Computed values

Crystal & Symmetry & Functional & Remark & ΔE$_{mix}$ vs. Pmma CrCo and Pmma FeCo [meV per atom] \\
\hline
monoclinic Co$_{2}$FeCr & C2/m & r2SCAN meta-GGA & doubtful: it includes the strain energy of another functional's geometry & 125.7 \\